Relaxed structures from a DFT study of Cu on Zn's site at the perfect screw dislocation in ZnSe (F-43m)

They can include metastable forms and reference structures, such as a clean host or a free molecule. Learned potentials proposed many of the starting structures, and made any amorphous part.

Carriers that the clean core traps (288 Se and 288 Zn atoms, charge -2), relaxed in r2SCAN:
576
Lattice="21.2817 -19.6264 2.0022 20.5827 19.6264 -2.0039 0 0 16.0278" pbc="T T T"
Zn 30.059 10.24 -0.952
Se 13.792 9.338 -0.822
Zn 13.805 6.883 -0.7
Se 27.724 9.471 -0.741
Zn 16.109 10.152 -0.66
Se 16.109 12.601 -0.666
Se 20.76 9.391 -0.568
Zn 23.066 10.239 -0.591
Zn 25.377 13.528 -0.625
Se 18.46 6.087 -0.53
Se 25.413 6.189 -0.546
Zn 20.761 6.939 -0.494
Se 23.066 12.692 -0.546
Zn 18.412 13.445 -0.546
Zn 25.416 3.748 -0.372
Se 18.396 15.895 -0.411
Zn 20.69 16.747 -0.366
Se 23.136 2.876 -0.284
Zn 18.481 3.635 -0.344
Se 20.609 19.194 -0.097
Zn 33.824 0.295 -0.018
Zn 23.23 0.436 0.046
Se 20.956 -0.433 0.055
Se 27.852 -0.369 0.117
Zn 16.344 0.344 0.056
Se 14.083 -0.512 0.162
Zn 21.038 -2.881 0.323
Se 5.659 2.923 0.307
Se 25.719 -3.637 0.417
Zn 14.107 -2.932 0.54
Zn 28.05 -2.851 0.527
Zn 35.914 3.59 0.463
Zn 7.93 3.799 0.58
Se 33.611 2.735 0.682
Se 7.963 6.227 0.71
Se 30.404 -6.933 0.796
Zn 11.804 -6.167 0.912
Se 11.801 -3.729 0.939
Zn 31.236 6.968 0.941
Se 10.296 9.393 0.948
Zn 32.741 -6.167 1.049
Se 32.739 -3.725 1.019
Se 31.225 9.416 1.026
Zn 10.311 6.938 1.054
Se 9.468 -6.932 1.163
Zn 12.626 10.171 1.154
Se 12.677 2.724 1.314
Se 14.968 6.046 1.336
Se 28.891 6.237 1.255
Zn 26.553 10.281 1.282
Zn 14.942 13.409 1.33
Zn 35.055 -2.941 1.42
Zn 7.105 -2.85 1.425
Zn 28.854 3.81 1.381
Se 17.279 9.337 1.357
Se 24.241 9.443 1.405
Zn 19.584 10.187 1.431
Se 26.556 12.732 1.356
Se 4.777 -3.641 1.538
Zn 14.978 3.58 1.522
Se 21.938 6.14 1.52
Zn 17.278 6.883 1.452
Zn 24.238 6.993 1.459
Se 19.585 12.639 1.455
Zn 21.888 13.487 1.47
Se 26.59 2.924 1.644
Se 21.869 15.94 1.616
Se 19.67 2.829 1.69
Zn 21.958 3.691 1.698
Se 6.892 -0.375 1.812
Se 35.048 -0.531 1.882
Zn 37.303 0.345 1.924
Zn 2.3 0.437 1.908
Zn 19.789 0.389 2.031
Se 17.516 -0.475 2.082
Se 24.406 -0.393 2.076
Zn 12.788 0.289 2.071
Zn 26.665 0.502 2.076
Zn 8.997 0.635 2.237
Se 20.02 -16.795 2.277
Zn 22.309 -15.935 2.262
Se 22.22 -3.685 2.345
Zn 4.484 3.745 2.324
Se 22.287 -13.485 2.443
Zn 17.569 -2.92 2.362
Zn 24.523 -2.845 2.388
Se 37.126 2.778 2.405
Zn 17.631 -12.735 2.516
Zn 24.587 -12.634 2.502
Zn 19.934 -9.437 2.533
Se 19.934 -6.982 2.509
Zn 22.239 -6.139 2.493
Se 15.278 -3.762 2.535
Se 15.32 -13.571 2.639
Se 17.628 -10.279 2.607
Se 24.591 -10.183 2.558
Se 26.908 -6.895 2.607
Zn 15.287 -6.205 2.637
Se 29.246 -3.629 2.59
Se 9.141 3.008 2.607
Zn 26.903 -9.349 2.681
Zn 12.978 -9.448 2.817
Zn 29.239 -6.093 2.763
Se 31.722 -0.449 2.753
Zn 32.46 3.632 2.778
Se 12.97 -7.001 2.887
Se 32.409 6.092 2.882
Zn 31.589 -2.85 3.002
Zn 10.65 -2.849 2.97
Se 33.903 -7.007 3.082
Se 11.477 6.086 3.104
Zn 30.056 10.246 3.065
Zn 8.303 -6.089 3.204
Se 10.777 -0.449 3.229
Zn 11.522 3.626 3.223
Se 13.791 9.335 3.185
Zn 13.804 6.881 3.307
Zn 27.711 7.034 3.276
Se 27.721 9.476 3.268
Zn 16.11 10.142 3.346
Se 16.113 12.589 3.337
Se 36.218 -3.778 3.43
Se 8.307 -3.627 3.372
Se 30.071 3.012 3.35
Se 20.758 9.391 3.439
Zn 23.064 10.239 3.415
Zn 25.376 13.529 3.382
Se 18.458 6.088 3.478
Se 25.41 6.189 3.462
Zn 20.76 6.94 3.512
Se 23.065 12.692 3.462
Zn 18.413 13.441 3.461
Zn 38.507 -2.924 3.608
Zn 3.588 -2.844 3.574
Se 16.188 2.777 3.579
Zn 25.413 3.746 3.635
Se 18.401 15.888 3.595
Zn 20.692 16.745 3.64
Zn 29.924 0.638 3.704
Se 23.133 2.876 3.722
Zn 18.48 3.636 3.662
Se 38.462 -0.48 3.902
Se 3.466 -0.393 3.879
Zn 33.712 0.289 3.949
Zn 40.731 0.389 3.94
Zn 5.722 0.501 3.865
Se 20.613 19.192 3.913
Zn 23.233 0.435 4.047
Se 20.957 -0.433 4.059
Se 27.823 -0.378 4.136
Zn 16.343 0.344 4.062
Se 23.484 -16.749 4.245
Se 14.082 -0.513 4.168
Zn 18.835 -15.988 4.315
Zn 21.038 -2.881 4.329
Se 5.659 2.923 4.316
Se 18.743 -3.731 4.376
Se 25.709 -3.643 4.425
Se 18.81 -13.535 4.498
Se 25.761 -13.438 4.507
Zn 21.112 -12.687 4.458
Se 21.109 -10.233 4.533
Se 23.415 -6.935 4.509
Zn 18.76 -6.181 4.511
Zn 14.107 -2.932 4.547
Zn 28.039 -2.854 4.535
Zn 35.914 3.576 4.465
Zn 16.458 -9.47 4.626
Zn 23.415 -9.389 4.555
Se 16.456 -7.019 4.63
Zn 25.727 -6.101 4.587
Zn 7.93 3.798 4.588
Zn 14.155 -12.74 4.677
Zn 28.065 -12.602 4.696
Se 28.073 -10.158 4.705
Se 33.608 2.725 4.685
Se 7.962 6.226 4.718
Se 14.141 -10.285 4.792
Se 30.403 -6.938 4.804
Zn 30.409 -9.393 4.919
Zn 11.804 -6.166 4.921
Se 11.801 -3.729 4.946
Zn 31.245 6.94 4.931
Se 32.737 -3.734 5.028
Se 10.295 9.39 4.956
Se 31.227 9.396 5.028
Zn 32.739 -6.171 5.057
Zn 10.31 6.936 5.062
Se 9.467 -6.928 5.174
Zn 12.625 10.168 5.161
Se 12.677 2.723 5.322
Se 14.968 6.046 5.343
Se 28.893 6.233 5.256
Zn 26.55 10.283 5.29
Zn 14.943 13.396 5.329
Zn 7.105 -2.85 5.433
Zn 35.05 -2.941 5.423
Zn 28.858 3.807 5.371
Se 17.277 9.338 5.368
Se 24.239 9.444 5.412
Zn 19.583 10.187 5.439
Se 26.555 12.734 5.364
Se 4.776 -3.641 5.546
Zn 14.978 3.579 5.53
Se 21.936 6.14 5.526
Zn 17.277 6.884 5.461
Zn 24.235 6.994 5.465
Se 19.583 12.639 5.465
Zn 21.886 13.487 5.478
Se 26.588 2.925 5.649
Se 21.867 15.939 5.625
Se 19.667 2.828 5.696
Zn 21.954 3.691 5.703
Se 35.019 -0.53 5.825
Se 6.892 -0.375 5.82
Zn 37.277 0.334 5.927
Zn 2.302 0.436 5.917
Zn 19.786 0.388 6.035
Se 17.514 -0.476 6.087
Se 24.391 -0.396 6.085
Zn 12.789 0.288 6.079
Zn 26.645 0.503 6.086
Zn 8.998 0.635 6.245
Se 20.02 -16.797 6.288
Zn 22.308 -15.936 6.271
Zn 4.482 3.744 6.332
Se 22.215 -3.688 6.353
Zn 17.568 -2.921 6.369
Zn 24.518 -2.847 6.395
Se 37.115 2.77 6.417
Se 22.287 -13.486 6.452
Zn 17.626 -12.74 6.523
Zn 24.587 -12.636 6.51
Zn 19.932 -9.44 6.541
Se 19.932 -6.985 6.516
Zn 22.236 -6.141 6.501
Se 15.276 -3.765 6.542
Se 15.318 -13.581 6.645
Se 17.625 -10.283 6.614
Se 24.59 -10.185 6.565
Se 26.906 -6.898 6.614
Zn 15.285 -6.208 6.644
Se 29.24 -3.632 6.594
Se 9.142 3.008 6.615
Zn 26.902 -9.351 6.688
Zn 12.975 -9.454 6.824
Zn 29.236 -6.095 6.769
Se 31.728 -0.458 6.797
Zn 32.464 3.619 6.789
Se 12.969 -7.005 6.894
Se 32.409 6.083 6.886
Zn 31.585 -2.859 7.009
Zn 10.65 -2.849 6.978
Se 33.902 -7.013 7.09
Se 11.477 6.086 7.112
Zn 30.059 10.237 7.065
Zn 8.302 -6.087 7.215
Se 10.778 -0.449 7.237
Zn 11.522 3.626 7.23
Se 13.791 9.335 7.192
Se 30.066 3.016 7.348
Zn 13.805 6.881 7.314
Zn 27.712 7.032 7.277
Se 27.721 9.474 7.273
Se 36.227 -3.797 7.415
Se 8.307 -3.626 7.381
Se 20.758 9.391 7.447
Zn 16.109 10.15 7.357
Zn 23.064 10.239 7.423
Se 16.108 12.597 7.351
Zn 25.375 13.529 7.39
Se 18.459 6.087 7.486
Se 25.409 6.191 7.467
Zn 20.76 6.939 7.521
Se 23.064 12.692 7.47
Zn 18.409 13.445 7.469
Zn 38.505 -2.923 7.608
Zn 3.586 -2.845 7.583
Se 16.189 2.776 7.587
Zn 25.406 3.749 7.636
Se 18.393 15.893 7.605
Zn 20.685 16.745 7.648
Zn 29.911 0.646 7.684
Se 23.128 2.876 7.727
Zn 18.48 3.635 7.67
Se 38.45 -0.485 7.9
Se 3.466 -0.394 7.888
Zn 40.716 0.384 7.943
Zn 5.722 0.501 7.873
Se 20.606 19.192 7.917
Zn 33.761 0.229 7.968
Se 20.946 -0.436 8.066
Se 27.816 -0.377 8.139
Zn 16.345 0.343 8.07
Zn 23.218 0.435 8.052
Se 14.083 -0.514 8.176
Se 23.483 -16.75 8.254
Zn 18.823 -15.996 8.324
Zn 21.034 -2.884 8.336
Se 5.66 2.923 8.322
Se 18.74 -3.734 8.383
Se 25.708 -3.644 8.432
Se 18.806 -13.54 8.505
Se 25.76 -13.439 8.515
Zn 21.107 -12.69 8.466
Se 21.107 -10.236 8.54
Se 23.414 -6.936 8.516
Zn 18.757 -6.184 8.518
Zn 28.038 -2.853 8.538
Zn 35.896 3.57 8.479
Zn 16.455 -9.474 8.633
Zn 23.413 -9.391 8.562
Se 16.454 -7.023 8.637
Zn 25.726 -6.102 8.594
Zn 14.107 -2.933 8.555
Zn 7.93 3.798 8.595
Zn 14.154 -12.747 8.682
Zn 28.064 -12.603 8.703
Se 28.072 -10.159 8.712
Se 33.6 2.701 8.698
Se 7.963 6.227 8.725
Se 14.14 -10.29 8.798
Se 30.401 -6.941 8.809
Zn 30.408 -9.394 8.926
Zn 11.803 -6.169 8.927
Zn 31.246 6.937 8.934
Se 11.801 -3.731 8.953
Se 32.745 -3.737 9.029
Se 10.296 9.393 8.963
Se 31.227 9.393 9.033
Zn 32.736 -6.168 9.062
Zn 10.311 6.938 9.069
Se 9.468 -6.935 9.179
Zn 12.627 10.17 9.168
Se 12.677 2.724 9.329
Se 28.891 6.236 9.259
Zn 26.551 10.281 9.297
Zn 14.942 13.419 9.345
Zn 35.074 -2.918 9.387
Zn 7.104 -2.849 9.441
Zn 28.844 3.812 9.363
Se 14.968 6.046 9.351
Se 17.277 9.34 9.375
Se 24.24 9.443 9.42
Zn 19.583 10.188 9.446
Se 26.555 12.732 9.37
Zn 14.979 3.58 9.537
Se 21.937 6.139 9.534
Zn 17.278 6.885 9.468
Zn 24.237 6.993 9.473
Se 19.582 12.64 9.471
Zn 21.886 13.487 9.485
Se 4.775 -3.641 9.554
Se 21.866 15.94 9.631
Se 19.669 2.828 9.705
Se 26.578 2.926 9.651
Zn 21.957 3.69 9.713
Se 6.892 -0.374 9.828
Se 34.98 -0.579 9.862
Zn 37.203 0.291 9.913
Zn 2.296 0.435 9.923
Zn 19.787 0.387 10.046
Se 17.514 -0.477 10.096
Se 24.375 -0.4 10.088
Zn 12.789 0.288 10.085
Zn 26.621 0.504 10.077
Se 20.011 -16.801 10.297
Zn 22.3 -15.939 10.279
Zn 8.998 0.635 10.253
Zn 4.483 3.745 10.338
Se 22.212 -3.69 10.36
Zn 17.567 -2.922 10.377
Zn 24.514 -2.851 10.401
Se 37.097 2.748 10.424
Se 22.284 -13.488 10.459
Zn 17.622 -12.745 10.53
Zn 24.584 -12.636 10.517
Zn 19.929 -9.442 10.548
Se 19.93 -6.988 10.523
Zn 22.234 -6.144 10.507
Se 15.276 -3.766 10.55
Se 17.623 -10.287 10.622
Se 24.59 -10.185 10.573
Se 26.91 -6.895 10.621
Se 29.252 -3.623 10.597
Se 9.142 3.009 10.622
Se 15.313 -13.586 10.653
Zn 26.902 -9.349 10.695
Zn 15.284 -6.209 10.651
Zn 12.975 -9.457 10.829
Zn 29.241 -6.089 10.772
Se 31.763 -0.424 10.829
Zn 32.44 3.602 10.767
Se 12.968 -7.008 10.9
Se 32.403 6.073 10.892
Zn 10.65 -2.85 10.984
Zn 31.602 -2.839 10.996
Se 33.906 -7.01 11.094
Se 11.477 6.087 11.119
Zn 30.059 10.239 11.069
Zn 8.303 -6.09 11.218
Se 10.778 -0.449 11.243
Zn 11.523 3.627 11.237
Se 13.792 9.337 11.2
Se 30.045 3.002 11.336
Zn 13.805 6.883 11.321
Zn 27.715 7.03 11.285
Se 27.723 9.473 11.28
Se 36.216 -3.773 11.435
Se 8.307 -3.628 11.386
Zn 16.109 10.152 11.363
Zn 23.065 10.239 11.43
Se 16.109 12.6 11.358
Zn 25.376 13.528 11.397
Se 18.459 6.088 11.492
Se 25.412 6.189 11.475
Zn 20.761 6.939 11.527
Se 20.759 9.391 11.453
Se 23.065 12.692 11.476
Zn 18.411 13.445 11.476
Zn 38.498 -2.923 11.624
Zn 3.585 -2.845 11.589
Zn 29.844 0.622 11.589
Se 16.189 2.777 11.594
Zn 25.411 3.747 11.648
Se 18.396 15.894 11.612
Se 23.132 2.875 11.737
Zn 18.481 3.636 11.678
Zn 20.689 16.747 11.655
Se 38.441 -0.476 11.894
Se 3.464 -0.393 11.894
Zn 40.713 0.385 11.946
Zn 5.72 0.502 11.88
Se 20.604 19.194 11.921
Se 20.952 -0.435 12.076
Se 27.78 -0.389 12.132
Zn 16.344 0.343 12.078
Zn 23.226 0.435 12.068
Se 14.083 -0.513 12.183
Se 23.483 -16.75 12.259
Zn 18.803 -16.006 12.331
Zn 21.035 -2.883 12.344
Se 5.66 2.923 12.329
Se 18.741 -3.734 12.39
Se 25.706 -3.648 12.438
Se 18.799 -13.547 12.512
Se 25.761 -13.438 12.521
Zn 21.101 -12.694 12.473
Se 21.105 -10.239 12.547
Se 23.413 -6.939 12.523
Zn 18.757 -6.184 12.525
Zn 28.035 -2.86 12.536
Zn 35.901 3.554 12.477
Zn 16.453 -9.475 12.639
Zn 23.411 -9.393 12.569
Se 16.453 -7.024 12.644
Zn 25.725 -6.106 12.6
Zn 14.107 -2.933 12.561
Zn 33.174 0.355 12.617
Zn 7.93 3.799 12.601
Zn 14.147 -12.751 12.687
Zn 28.065 -12.6 12.71
Se 28.074 -10.155 12.719
Se 7.963 6.228 12.731
Se 14.138 -10.293 12.805
Se 30.406 -6.932 12.816
Se 33.536 2.805 12.775
Zn 30.41 -9.389 12.932
Zn 11.804 -6.168 12.933
Zn 31.245 6.944 12.934
Se 11.801 -3.73 12.96
Se 32.752 -3.731 13.026
Se 10.297 9.395 12.969
Se 31.227 9.399 13.037
Zn 32.745 -6.175 13.067
Zn 10.311 6.94 13.075
Se 9.468 -6.934 13.184
Zn 12.628 10.172 13.175
Se 12.677 2.724 13.336
Se 28.896 6.23 13.267
Zn 26.553 10.28 13.303
Zn 14.943 13.418 13.349
Zn 35.059 -2.928 13.425
Zn 7.104 -2.85 13.446
Zn 28.858 3.803 13.372
Se 14.969 6.047 13.358
Se 17.278 9.34 13.381
Se 24.241 9.443 13.426
Se 26.556 12.732 13.376
Zn 14.979 3.58 13.544
Se 21.938 6.139 13.541
Zn 17.278 6.886 13.475
Zn 24.238 6.993 13.48
Zn 19.584 10.188 13.453
Se 19.584 12.64 13.478
Zn 21.888 13.488 13.491
Se 4.776 -3.641 13.56
Se 21.867 15.941 13.638
Se 19.671 2.828 13.712
Se 26.591 2.924 13.663
Zn 21.958 3.691 13.72
Se 6.892 -0.375 13.833
Se 35.047 -0.516 13.891
Zn 2.296 0.436 13.928
Zn 37.305 0.366 13.92
Se 17.515 -0.476 14.103
Se 24.395 -0.395 14.103
Zn 12.789 0.289 14.092
Zn 19.788 0.388 14.054
Zn 26.649 0.506 14.105
Se 20.015 -16.799 14.297
Zn 22.304 -15.937 14.282
Zn 8.998 0.635 14.259
Zn 4.484 3.745 14.344
Se 22.217 -3.688 14.367
Zn 17.568 -2.921 14.383
Zn 24.52 -2.847 14.41
Se 37.121 2.785 14.428
Se 22.286 -13.487 14.464
Zn 17.615 -12.748 14.534
Zn 24.586 -12.635 14.523
Se 19.931 -6.987 14.529
Zn 22.236 -6.142 14.514
Se 17.622 -10.289 14.628
Se 24.592 -10.183 14.579
Zn 19.929 -9.442 14.554
Se 26.912 -6.892 14.628
Se 15.277 -3.764 14.556
Se 29.254 -3.617 14.604
Se 9.142 3.009 14.628
Se 15.304 -13.594 14.66
Zn 26.904 -9.346 14.702
Zn 15.285 -6.207 14.657
Zn 12.975 -9.453 14.834
Zn 29.243 -6.087 14.782
Se 31.789 -0.436 14.828
Zn 32.445 3.705 14.839
Se 12.969 -7.004 14.907
Se 32.402 6.144 14.922
Zn 31.61 -2.879 14.995
Zn 10.65 -2.849 14.991
Se 33.905 -7.005 15.104
Se 11.477 6.087 15.125
Zn 8.303 -6.089 15.225
Se 10.777 -0.449 15.25
Zn 11.522 3.627 15.243
Zn 27.718 7.028 15.292
Se 36.216 -3.766 15.449
Se 8.307 -3.628 15.393
Se 30.066 3.045 15.37
Zn 38.507 -2.918 15.627
Zn 3.587 -2.844 15.596
Se 16.189 2.777 15.601
Zn 29.929 0.683 15.676
Se 38.451 -0.472 15.912
Se 3.464 -0.393 15.899
Zn 5.721 0.502 15.886
Zn 40.725 0.389 15.957
Se 23.483 -16.749 16.264
Zn 18.834 -15.985 16.332
Se 18.743 -3.73 16.397
Se 18.807 -13.533 16.516
Se 25.761 -13.437 16.527
Zn 21.11 -12.686 16.478
Se 23.418 -6.932 16.529
Zn 18.761 -6.18 16.531
Se 21.109 -10.232 16.553
Zn 16.46 -9.467 16.646
Zn 23.416 -9.387 16.575
Zn 25.73 -6.097 16.608
Zn 14.161 -12.732 16.697
Zn 28.065 -12.6 16.717
Se 28.074 -10.155 16.726
Se 16.457 -7.017 16.651
Se 14.144 -10.278 16.812
Zn 30.41 -9.39 16.939
